Relaxed structures from a DFT study of the reaction Si2Cl6* → 2 SiCl3* on Si-terminated NbSi2(10-12) precovered with 3.3 N(CH3)2 per nm²

They can include metastable forms and reference structures, such as a clean host or a free molecule. Learned potentials proposed many of the starting structures, and made any amorphous part.

A slab (C10H30N5Nb27Si60), relaxed in rev-vdW-DF2 with the first 45 atoms held:
132
Lattice="14.3393 0 0 -4.658 10.7008 0 0 0 25" pbc="T T F"
Si 10.837 1.617 6
Si 6.56 2.243 6.037
Si -0.275 5.184 6
Si 9.787 5.81 6.037
Si 2.952 8.751 6
Si -1.325 9.377 6.037
Si 13.782 0.504 6.487
Si 2.67 4.071 6.487
Si 5.897 7.638 6.487
Nb 8.364 0.541 6.881
Si 4.105 1.081 6.863
Nb 11.592 4.108 6.881
Si 7.332 4.648 6.863
Nb 0.479 7.674 6.881
Si 10.559 8.215 6.863
Nb 0.284 2.986 7.313
Nb 3.511 6.553 7.313
Nb 6.738 10.12 7.313
Nb 1.702 0.082 7.744
Nb 4.929 3.648 7.744
Nb 8.156 7.215 7.744
Si 9.119 3.031 7.763
Si -1.993 6.598 7.763
Si 1.234 10.165 7.763
Si 12.238 1.901 8.138
Si 1.126 5.468 8.138
Si 4.353 9.035 8.138
Si 6.803 2.023 8.588
Si 2.526 2.649 8.626
Si 10.03 5.59 8.588
Si 5.753 6.216 8.626
Si -1.082 9.157 8.588
Si 8.981 9.783 8.626
Si 9.748 0.911 9.076
Si -1.364 4.478 9.076
Si 1.863 8.045 9.076
Nb 4.331 0.947 9.47
Si 0.071 1.487 9.451
Nb 7.558 4.514 9.47
Si 3.298 5.054 9.451
Nb 10.785 8.081 9.47
Si 6.525 8.621 9.451
Nb 10.589 3.393 9.901
Nb -0.523 6.96 9.901
Nb 2.704 10.526 9.901
Nb 12.004 0.49 10.284
Si 5.091 3.426 10.345
Si 8.315 6.995 10.326
Nb 4.139 7.629 10.3
Si -2.806 10.559 10.329
Nb 0.897 4.103 10.372
Si 8.211 2.296 10.719
Si 11.396 5.874 10.693
Si 0.323 9.424 10.707
Si 2.741 2.446 11.155
Si 12.886 3.07 11.203
Si 1.77 6.703 11.178
Si 4.938 10.188 11.167
Si 5.937 5.978 11.289
Si 9.184 9.57 11.252
Si 5.755 1.3 11.705
Si -2.198 8.471 11.743
Si 8.894 4.888 11.784
Nb 3.548 4.942 12.001
Nb 6.756 8.533 12.012
Nb 0.328 1.371 12.087
Si 10.493 1.81 12.123
Si -0.837 5.425 12.074
Si 2.537 8.978 12.155
Nb 3.296 0.258 12.434
Nb 9.794 7.329 12.414
Nb 6.607 3.741 12.487
Nb 11.18 4.395 12.793
Nb 0.044 7.938 12.798
Si 12.298 0.274 12.881
Nb 8.004 0.776 12.895
Si 4.4 7.48 12.911
Si 4.206 2.7 13.133
Si 1.259 5.361 13.124
Si 7.394 6.323 13.202
Si -3.732 9.73 13.237
Si 9.017 3.071 13.517
Si 0.884 10.299 13.512
Si -2.216 6.782 13.598
Si 1.777 3 13.728
Si 12.794 2.598 13.824
Si 5.353 10.019 13.815
N 6.861 5.201 14.561
H 4.742 5.451 14.624
N 6.699 0.107 14.833
H 2.678 8.781 15.048
H 5.981 2.079 15.141
H 8.923 5.088 15.141
C 5.591 5.334 15.305
H 6.906 8.101 15.28
H -0.184 0.616 15.467
N 12.955 2.346 15.544
N 1.895 3.003 15.493
N 5.738 9.828 15.513
H 2.903 1.153 15.603
C 7.92 5.056 15.589
C 6.335 1.222 15.729
C 2.358 9.626 15.673
H 0.804 4.779 15.827
H 11.89 4.121 15.923
H 5.437 4.421 15.907
H 9.407 0.918 15.996
H 5.618 6.202 15.989
C 6.671 8.855 16.044
H 7.803 4.098 16.124
C 13.681 1.28 16.204
C 2.756 2.07 16.194
H 7.219 1.534 16.308
C 1.612 4.188 16.283
H 7.847 5.882 16.322
H 1.465 9.325 16.254
H 5.542 0.91 16.434
H 3.757 2.504 16.405
H 2.498 4.851 16.391
H 7.626 9.323 16.351
H 3.166 9.868 16.373
C 10.067 0.172 16.465
C 12.366 3.296 16.475
H 10.974 0.7 16.807
H 13.008 0.673 16.839
H 0.131 1.69 16.856
H 6.245 8.345 16.931
H 11.597 2.815 17.11
H -1.203 3.721 17.145
H 2.308 1.785 17.165
H 1.294 3.894 17.301
H 4.912 10.46 17.366
